Computed values

Task: estimate the r²SCAN result for cubic Zn3Co2 in P4132, no. 213.
Answer: calculated density 8.40 g/cm^3, signed distance to the hull of all other phases (positive above) -23 meV per atom, cohesive energy of the solid 2.84 eV per atom and density of states at the Fermi energy 0.46 per eV per atom

Task: estimate the r2SCAN+D4 result for monoclinic Al2Bi3Te3I2Br7 in Cm, no. 8.
Answer: calculated density 4.83 g/cm^3 and signed distance to the hull of all other phases (positive above) 22 meV per atom

Q: What does HSE06 give for tetragonal CuHfSbO in P4/nmm, no. 129?
A: The net spin moment is 0.0 μ_B/atom.

Q: What does r²SCAN give for hexagonal Li2Na in P63/mmc, no. 194?
A: The net spin moment is 0.0 μ_B/atom.

Task: estimate the r²SCAN result for orthorhombic PtCaBa in Pnma, no. 62.
Answer: net spin moment 0.0 μ_B/atom

Q: What does diffusion Monte Carlo on cohesion (with LDA's fixed nodes) give for tetragonal beryllium phosphide in I41/acd, no. 142?
A: The atomisation energy per atom calculated with diffusion QMC is 3.65 eV per atom.

Q: What does PBE give for rhombohedral calcium hexafluorosilicate in R-3, no. 148?
A: The cell volume per atom is 15 Å³/atom.

Task: estimate the HSE06 result for orthorhombic HgBrCl in Cmc21, no. 36.
Answer: theoretical bandgap 3.7 eV